compound & symmetry & system & theory & result \\
\hline
Nb2MoZn & P4/mmm & Cu substituting for Zn, 25% Cu & LDA (VWN) & D(E) averaged from about 0.4 eV below to about 0.4 eV above E$_{F}$ 0.615 states/eV per atom \\
V$_{6}$Au (10$\bar{1}$0) & R$\bar{3}$, rhombohedral & t$_{film}$ = 6.4 Å & PBEsol & D(E) averaged from about 0.2 eV below to about 0.2 eV above E$_{F}$ 1.253 states/eV per atom \\